{"formula": "SrPdAl3", "sg": "I4mm", "xc": "HISS", "bulk modulus [GPa]": 73}
{"formula": "Ti2AlSb3", "sg": "P-4m2", "xc": "MACE-MPA-0 (machine-learned potential)", "lowest zone-center optical phonon frequency (negative if imaginary) [1/cm]": 86.46}